Simulation summary

DFT (r2SCAN) gives the (11-20) surface of Ti2GaN (R3m) (4.4 Å film) a vacuum work function of 3.53 eV.